DFT results

crystal, symmetry, case, method, work function [eV]
Mg2Pd5P2, P4/mmm, (102) slab, PBEsol, 4.44
Sc3MgN, Pm-3m, (210) slab, r2SCAN, 3.01
ThNi4Al, Cmmm, "(131) surface, no spin", r2SCAN, 3.99
ScRh4Si2, Pnma, (111) slab, r2SCAN, 4.03
NbW9, R-3m, (10-10) slab, r2SCAN, 4.23
Sc3P, Pnma, (011) surface, r2SCAN, 2.90
ErReB4, Pbam, (110) slab, r2SCAN, 4.01
Ta6Ni7, R-3m, (01-12) surface, r2SCAN, 4.35
Sc6In2N, Fm-3m, (110) slab, r2SCAN, 3.39
Ti6IrGa, Pm-3, (110) surface, PBEsol, 3.34
MgZr3N, Pm-3m, (111) slab, r2SCAN+rVV10, 4.31
TaNiB, P-62m, "(20-21) surface, no spin", r2SCAN, 4.42